Calculated properties

* Ni<sub>2</sub>GeB<sub>2</sub>O<sub>6</sub> in R-3: r²SCAN+U+rVV10 bulk modulus B<sub>0</sub> 138 GPa
* Rh2TmSi2 in I4/mmm: r2SCAN bulk modulus B<sub>0</sub> 172 GPa
* Cs2Li2TiO4 in P-1: r2SCAN bulk modulus B<sub>0</sub> 40 GPa
* FeY<sub>2</sub>O<sub>5</sub> in Pnma: r²SCAN+U bulk modulus B<sub>0</sub> 149 GPa